Simulation summary

Calculations on lanthanum on hafnium's site in a stack of monoclinic HfO2(010) sandwiched between TiN(001) electrodes with 3.7 more oxygen atoms per nm² (monoclinic HfO2 region, 5.9 Å away from the last atomic plane of the electrode at interface 1, bonded to 7×O, 9.4×10¹³ cm⁻²) with DFT-r2SCAN (remark: one site in one model; not checked against measurements) yield a defect formation energy at the Fermi energy of the electrode relative to double-hcp lanthanum and hcp hafnium of 1.77 eV.